HSE06+D3 predicts that monoclinic NaTaI₆ (space group C2/m, #12) has a shortest distance from Na to its first shell of neighbours of 3.114 Å and a longest distance from Na to its first shell of neighbours of 3.375 Å.